Calculated properties

Calculations on In5GaS8 (I-4) (at 6 GPa) with r2SCAN+SOC yield a density of states within about 0.4 eV of the Fermi energy of 0.181 states/eV per atom.

Calculations on Co3Ir3Ni2Si4 (I-42m) with WC yield a density of states within about 0.4 eV of the Fermi energy of 0.887 states/eV per atom.

Calculations on BaZn (R-3m) with BEEF-vdW yield a density of states within about 0.4 eV of the Fermi energy of 1.104 states/eV per atom and a total energy with respect to the CsCl structure type of 40.09 meV atom⁻¹.

Calculations on O8Ru3W (Immm, no. 71) with r2SCAN-L yield a density of states within about 0.4 eV of the Fermi energy of 0.481 states/eV per atom.

Calculations on CGe8Si3 (P3m1, no. 156) with HSEsol yield a density of states within about 0.4 eV of the Fermi energy of 0.057 states/eV per atom.

With LDA, we obtain for ordered ZrTe0.75Se1.25 (Cm, no. 8) a density of states within about 0.4 eV of the Fermi energy of 0.233 states/eV per atom.

With HSE06, we obtain for GeRu2 (Immm, no. 71) a density of states within about 0.4 eV of the Fermi energy of 0.684 states/eV per atom and a maximum phonon frequency at Γ (simulation cell) of 267.0 cm^-1.

Calculations on Ba3O9PbSn2 (P-3m1, no. 164) with optB86b-vdW yield a density of states within about 0.4 eV of the Fermi energy of 0.333 states/eV per atom.

Calculations on CrNi9W2 (P-3m1, no. 164) with OFR2 yield a density of states within about 0.4 eV of the Fermi energy of 1.089 states/eV per atom, an electron spin polarization in an energy window around EF of 32.52 % and a highest spin magnetic moment among all atomic sites of 3.200 μB.

Calculations on PYZr (Fmmm, no. 69) with HSE06 yield a density of states within about 0.4 eV of the Fermi energy of 0.668 states/eV per atom and a maximum phonon frequency at Γ (simulation cell) of 287.9 cm^-1.

Calculations on AgAu3In8 (Pm-3m, no. 221) with PBEsol yield a density of states within about 0.4 eV of the Fermi energy of 0.330 states/eV per atom, a maximum phonon frequency at Γ (simulation cell) of 151.2 cm^-1 and an energy of mixing ΔE_mix (reference states: AuIn2 and AgIn2, both in space group Fm-3m) of 0.482 meV atom⁻¹.

Calculations on Al2InP3 (P6_322, no. 182) (-3.6% biaxial strain in the (10-10) plane) with PBEsol yield a density of states within about 0.4 eV of the Fermi energy of 0.254 states/eV per atom, a strain energy per atom of 21.66 meV atom⁻¹ and a mean in-plane stress σ∥ (positive = tensile) of -6.070 GPa.

Calculations on TlSe-type InGaSe2 (I4/mcm) with SCAN+rVV10 yield a density of states within about 0.4 eV of the Fermi energy of 0.123 states/eV per atom.

With r2SCAN, we obtain for Al2NP (Pmm2, no. 25) a density of states within about 0.4 eV of the Fermi energy of 0.034 states/eV per atom.

Calculations on In5AlN3P3 (P3m1) with HSE06 yield a density of states within about 0.4 eV of the Fermi energy of 0.038 states/eV per atom, an isotropic shear modulus μ (Hill approximation) of 41.71 GPa, a Young's modulus (Voigt–Reuss–Hill average) of 109.4 GPa, an elastic constant C11 of 151.6 GPa, an elastic constant C12 of 66.82 GPa and an elastic constant C13 of 61.55 GPa.

With WC, we obtain for Pd2PtV (P4/mmm, no. 123) a density of states within about 0.4 eV of the Fermi energy of 1.028 states/eV per atom, an electron spin polarization in an energy window around EF of 71.70 % and a highest spin magnetic moment among all atomic sites of 1.327 μB.

Calculations on CuPd (R-3m, no. 166) with HISS yield a density of states within about 0.4 eV of the Fermi energy of 0.249 states/eV per atom.

Calculations on RuAl5 (I4/mcm) (on the lattice of CoAl5) with r2SCAN+rVV10 yield a density of states within about 0.4 eV of the Fermi energy of 0.385 states/eV per atom.

Calculations on BC3Nb3Ta (Cm, no. 8) with N12 yield a density of states within about 0.4 eV of the Fermi energy of 0.351 states/eV per atom.

Calculations on La3GeSe2 (C2/m) with r2SCAN yield a density of states within about 0.4 eV of the Fermi energy of 0.357 states/eV per atom.

Calculations on Hf6C2O (P-31m) with HSE06 yield a density of states within about 0.4 eV of the Fermi energy of 0.554 states/eV per atom and a maximum phonon frequency at Γ (simulation cell) of 614.4 cm^-1.

With HSE06, we obtain for Ta6C5 (C2/m) (-1% biaxial strain in the (001) plane) a density of states within about 0.4 eV of the Fermi energy of 0.262 states/eV per atom, a strain energy per atom of 4.222 meV atom⁻¹ and a mean in-plane stress σ∥ (positive = tensile) of -5.847 GPa.

Calculations on LaPt4Sr (C2/m, no. 12) with vdW-DF2 yield a density of states within about 0.4 eV of the Fermi energy of 0.607 states/eV per atom.

Calculations on V3C2Si (P63/mmc) with HSE06 yield a density of states within about 0.4 eV of the Fermi energy of 0.497 states/eV per atom.